InGaN (In content 18.75%)/GaN heterojunction, (10−10) orientation, at the in-plane lattice constant of GaN | HSE06+SOC | conduction-band edge of GaN above that of In0.1875Ga0.8125N: 0.483 eV | calculated Eg(In0.1875Ga0.8125N): 2.48 eV | calculated Eg(GaN): 3.22 eV